Calculated properties

rhodium silicide [P213], chlorine interstitial; r²SCAN + defect scattering theory (remark: not checked against measurements; only the initial slope, as a whole at.% may add far less; may not be converged with the cell's size; less reliable, as a host atom has left its site; another form may be the real one); dilute-limit defect resistivity per at.% 632 μΩ cm per at.%
rutile titania [P42/mnm], complex of gallium replacing titanium and aluminum replacing titanium, charge -1, spin 1/2, about C1 symmetry, nucleus: Ga with 6 O at 1.94 to 2.06 Å, part of the defect, 2.06 Å from the atom with the most spin; r²SCAN on HSE06 geometries (remark: this charge is never the stable one); ⁶⁹Ga quadrupolar coupling constant CQ -8.97 MHz; atomic spin population (Voronoi partitioning) -0.007 electrons
β-Ga2O3 [C2/m], Mg on Ga's site next to Zn on Ga's site, in its lowest form at each charge; DFT-r2SCAN (remark: not checked against measurements); Ω_rel for q = -1 with EF at the valence-band maximum 6.1 Å³; relaxation volume of the defect with charge -1, electron chemical potential at the CBM -1.1 Å³
amorphous In-Ga-Zn oxide (In:Ga:Zn = 1:3:6), O atom (bonded to 1 In, 1 Ga and 2 Zn; 3.80 Å from the defect) at an O vacancy with one H 2.9 Å away (charge -1; as H on metal; the missing O was bonded to 1 Ga and 2 Zn; the metals nearest to the vacant site are Ga at 1.5 Å, Zn at 1.7 Å, Zn at 1.8 Å, Zn at 2.7 Å and Ga at 3.3 Å); HSE06 on r²SCAN geometries (remark: such values missed their lab check; a learned potential made the glass; metals trap two of the electrons, and in HSE06 such forms are almost never as stable as charge +1; the sign means little, as η is near 1); ¹⁷O quadrupolar coupling constant C_Q 2.97 MHz
gaseous Co(acac)3, name: tris(acetylacetonato)cobalt; G0W0@ωB97X-D3(BJ)//ωB97X-D3(BJ) (remark: not checked against measurements); binding energy of occupied level 25, counted from the highest, with levels of like energy grouped 19.0 eV; binding energy of occupied level 26, counted from the highest, with levels of like energy grouped 22.3 eV; binding energy of occupied level 27, counted from the highest, with levels of like energy grouped 23.6 eV; binding energy of occupied level 28, counted from the highest, with levels of like energy grouped 24.3 eV; binding energy of occupied level 29, counted from the highest, with levels of like energy grouped 31.0 eV; binding energy of occupied level 30, counted from the highest, with levels of like energy grouped 31.6 eV
Mo(110)-supported Nb5 cluster, unreacted with the surface; DFT-PBEsol (remark: the same calculation in r2SCAN+rVV10 missed its lab check); energy of the heaped or upright form relative to the flat-lying form 1.25 eV
α-AlF3(01-12) at its fivefold site, ligand transfer F* + HI → I* + HF, which hands I to a top Al atom (originally bonded to 5 F), 1.92 nm² cell; RPBE//r²SCAN+rVV10 (remark: not checked against measurements); ΔE_min of the bound states found relative to the separated reactants -0.28 eV; ΔE_rxn from the most strongly bound state found to the separated products 1.05 eV
amorphous InZnO_x (In/Zn = 2/1), O atom (bonded to 3 In and 1 Zn at 1.93 to 2.30 Å), defect-free, quenched sample 8; r²SCAN with semicore states (remark: such values missed their lab check; a learned potential made the glass); ¹⁷O quadrupolar coupling constant C_Q -1.62 MHz